DFT results

Pt(MeCp)Me3 adsorbed on Ru(0001), with a quarter layer of O in hcp hollows (2×2), coverage 0.99 per nm², intact
functional: vdW-DF2
remark: partly dissociated, with a bond stretched by over 18%
length of the shortest adsorbate-to-surface C-Ru bond: 2.37 Å